We ran SOGGA on Zn2NBr [Pna21] (remark: doubtful: it includes the strain energy of another functional's geometry) and found that its formation energy is -0.4 eV per atom.
When HfZr2S3Se3 [R3] is calculated with rev-vdW-DF2 (remark: doubtful: it includes the strain energy of another functional's geometry), the formation energy is -1.5 eV per atom.
When potassium metathioborate [R-3c] is calculated with DFT-LDA (remark: doubtful: it includes the strain energy of another functional's geometry), the formation energy is -0.9 eV per atom.
When MnNiP [P4/nmm] is calculated with r²SCAN, the formation energy is -0.6 eV per atom.
We ran GGA-PBEsol on wolframite-type scandium orthotantalate [P2/c] and found that its formation energy is -3.3 eV per atom.
We ran r²SCAN on CdAl4Sb3AsSe [Pm] (remark: doubtful: it includes the strain energy of another functional's geometry) and found that its formation energy is -0.4 eV per atom.
When La2Pt6Zn [P-3m1] is calculated with HSE (remark: doubtful: it includes the strain energy of another functional's geometry), the formation energy is -1.0 eV per atom.
We ran r²SCAN on K2V2H3FCl4 [Fmmm] (remark: doubtful: it includes the strain energy of another functional's geometry) and found that its formation energy is -1.4 eV per atom.